Compound & Symmetry & Case & Functional & Remark & Result \\
\hline
antipolar Pbca-Hf0.75Zr0.25O2 with 12.5% of the host cations replaced by yttrium and 3.12% of the oxygen sites left vacant to compensate & - & stress-free, one quasi-random Hf21Zr7Y4O62 cell & r2SCAN+rVV10 & - & shortest pseudocubic lattice parameter 5.051 angstrom; length of the middle pseudocubic axis 5.116 angstrom; longest pseudocubic lattice parameter 5.251 angstrom \\
wurtzite AlN with Mg on 8.33% of the cation sites and Sn on 8.33% of the cation sites & - & stress-free, one quasi-random Al40Mg4Sn4N48 cell, lowest unconstrained path found for polarization reversal in 48 formula units & HSE06 on r2SCAN+rVV10 geometries & not checked against measurements & ferroelectric switching barrier 83.4 meV per formula unit \\
tetragonal ZrSiO4 & I41/amd, tetragonal & point defect Mg_Si, in the growth that favours it most, with chemical potentials relative to the elements of -5.03 eV for Mg and -7.11 eV for Si & r2SCAN with HSE06 band edges & not converged with the cell's size; not checked against measurements & charge-state +2 formation energy (E_F at the VB maximum) 2.38 eV; charge-state +1 formation energy (E_F at the VB maximum) 3.45 eV; charge-state -2 formation energy (E_F at the VB maximum) 8.13 eV; formation energy (E_F = E_g/2) 1.68 eV \\
amorphous In-Ga-Zn oxide (In:Ga:Zn = 4:1:1) & - & In atom (bonded to 5 O; to 4 O without the defect; 3.45 Å from the defect) at interstitial H (charge -1; as H on metal; nearest metals Zn at 1.7 Å, In at 1.8 Å, Ga at 2.8 Å, In at 3.3 Å and In at 3.4 Å) & LAK on r2SCAN geometries & such values missed their lab check, which had only other elements; a learned potential made the glass; usually not the lowest form at this charge & ¹¹⁵In quadrupolar coupling constant C_Q 124 MHz \\